Simulation summary

At the HSE06 level, orthorhombic ordered HgSe0.5S0.5 [Cmmm] (remark: doubtful: the gap is so narrow that the bands may be inverted) shows an electron effective mass of 0.03 electron masses.

At the AM05+U level, BeZnCd2S2Se2 [Pm] shows an electron effective mass of 0.16 electron masses.